Simulation summary

According to PBEsol, trigonal SnPb₅S₄Se₂ in P3̄m1 has a mean atomic volume of 26 Å³/atom. At the LDA level, orthorhombic germanium carbide in Imm2 (remark: without LO-TO splitting) shows a highest phonon wavenumber at q = 0 (without LO–TO splitting) of 983 cm^-1. According to HSE06, monoclinic Mo₅NbZr₂ in C2/m has a compression modulus of 205 GPa. According to HSE06+D3(BJ), trigonal Hf₃Se₂Te₄ in P3̄m1 has a formation enthalpy of -1.2 eV atom⁻¹. At the DSH level, tetragonal ordered Sn₀.₅Ge₀.₅O₂ in I4̄m2 (under 15 GPa pressure) shows a calculated minimum direct band gap of 6.042 eV. At the PBEsol level, trigonal RhLiSe₂ in P3̄m1 shows a formation enthalpy of -0.8 eV atom⁻¹. At the optPBE-vdW level, tetragonal Ni₂ScSi₂ in I4/mmm (remark: without LO-TO splitting) shows a highest phonon wavenumber at q = 0 (without LO–TO splitting) of 454 cm^-1. According to r²SCAN+D3(BJ), Sr2CuO4 in I4/mmm has a mean atomic volume of 13 Å³/atom.